Calculated properties

Q: What does r2SCAN+rVV10 give for Br-adsorbed W(110) (θ = 4.7 Br/nm², initially adsorbate-free surface) (0.85 nm² cell) (remark: from a provisional projection)?
A: The mean ICOHP of the intact W–W back bonds before modification, for surface W bonded to 1 Br of the added atoms is -2.60 eV and the ICOHP_avg,after of retained W–W back bonds for surface W coordinated by 1 added Br is -2.51 eV.